Computed values

HSE06 run on LiCu3HfS4 [P-43m] finished: net magnetization = 0.00 μ_B/atom
r²SCAN+rVV10 run on LiMnP [Pnma] finished: mass per unit volume = 3.41 g/cc, energy relative to competing phases = 16 meV per atom, E_coh = 3.62 eV atom⁻¹; vs experimental value: LiMnP (LiMnP type, P4/nmm): density = 3.05 g/cm³ (measured density)
HSE06 run on BaGa2Se4 [I422] finished: calculated band gap = 2.84 eV
r²SCAN+U run on Ca₇Fe₂O₉ [P-3m1] finished: ΔHf = -2.86 eV atom⁻¹
rev-vdW-DF2 run on CsORb [R-3m] finished: net magnetization = 0.00 μ_B/atom
HSE06 run on Sb(NH3)Cl5 [Cm] finished: calculated band gap = 3.95 eV
r²SCANh run on defect chalcopyrite CdGa₂Te₄ [I-4] finished: ΔHf = -0.51 eV atom⁻¹
HSE06 run on Br₂F₁₁Fr₅Zr₂ [C2/m] finished: calculated minimum direct band gap = 5.09 eV